Computed values

## La2AlNiO6 [P4/mmm], (001) in-plane biaxial strain of -0.5%
RPBE results
net magnetic moment: 0.0 μB per atom

## Ni [Fm-3m]
LDA results
net magnetic moment: 0.6 μB per atom
experimental value: saturation moment per atom 0.616 μB (near 0 K)